DFT results

P4ON6 (space group Pnnm), C on O's site | r²SCAN with HSE06 band edges | number of unpaired electrons in the +1 charge state 1 | number of unpaired electrons in the 0 charge state 2 | number of unpaired electrons in the -1 charge state 1 | number of unpaired electrons in the -2 charge state 0.00